DFT results

HSE06 ΔSCF on r2SCAN+rVV10 geometries run on α-cristobalite SiO2(101) surface with 4.9 single silanol groups per nm², surface O atom (bonded to H and Si, and to Hf of the adsorbate; 0.1 Å above the adsorbate-free surface's top heavy atom; one of 2 alike) beside intact adsorbed HfF4, surface coverage 0.61 nm⁻² (remark: its lab check passed, but had no case like this) finished: O 1s XPS binding energy referred to the vacuum level of the surface before adsorption and calibrated to a single measured peak = 539.70 eV, O 1s CLS relative to the substrate component = 1.75 eV